Simulation summary

When Hg₃(SO₄)S₂ in Cm is calculated with rev-vdW-DF2, the volume is 21.8 Å³/atom.